{"formula": "polar orthorhombic (Pca21) HfO2 with Y on 6.25% of the cation sites and W on 3.12% of the cation sites", "case": "cell and ions relaxed to zero stress, single Hf29Y2WO64 SQS cell, single-domain state, 1 along the long axis, 3 along P measured from the fluorite phase", "xc": "r2SCAN+rVV10", "remark": "not checked against measurements", "elastic constant C44 [GPa]": 95, "elastic constant C55 [GPa]": 94, "elastic constant C66 [GPa]": 134}
{"formula": "MFM capacitor at V = 0 (film: Pca21 ZrO2 (001), both electrodes: TiN (111) with Ti termination)", "case": "8 cation planes thick, rock-salt TiN strained to fit the film, abrupt single-domain model, polarization counted from cubic fluorite, with 1/2 O added and 1/2 H added for each outermost cation at its top interface, polarized toward the top interface", "xc": "spin-polarized r2SCAN+rVV10 on geometries relaxed without spin", "remark": "the same calculation in HSE06 missed its lab check", "electron barrier (interface that the polarization points away from) [eV]": 0.84, "electron barrier (interface that the polarization points toward) [eV]": 0.68, "hole barrier (interface that the polarization points away from) [eV]": 3.61, "hole barrier (interface that the polarization points toward) [eV]": 3.77}
{"formula": "bixbyite In2O3", "sg": "Ia-3", "case": "Mg on In's site next to a vacancy of In, in its lowest form at each charge", "xc": "HSE06 hybrid DFT", "remark": "the pair may not be bound; the supercell may bias an open shell's anisotropy; not checked against measurements", "slope of the formation energy with tensile biaxial strain in the (001) plane (charge -3, Fermi level at the valence band top, minimum over orientations) [meV/%]": -75, "slope of the formation energy with tensile biaxial strain in the (001) plane (charge -3, Fermi level at the valence band top, maximum over orientations) [meV/%]": -39, "slope of the formation energy with tensile strain under uniaxial stress along [110] (charge -3, Fermi level at the valence band top, minimum over orientations) [meV/%]": -47, "slope of the formation energy with tensile strain under uniaxial stress along [110] (charge -3, Fermi level at the valence band top, maximum over orientations) [meV/%]": 7}
{"formula": "gaseous PMe2(tBu)", "case": "name: (tert-butyl)dimethylphosphine", "xc": "CCSD(T)//ωB97X-D3(BJ)", "remark": "not checked against measurements", "adiabatic ionization energy [eV]": 7.59}